r2SCAN run on ZnPt₂IrSc₄ (R3̄m) finished: modulus of rigidity (G) = 55.6 GPa, elastic modulus = 147 GPa, Poisson coefficient = 0.32, crystallographic density Dx = 9.79 g/cm3, B = 136 GPa, elastic anisotropy (universal index) = 0.09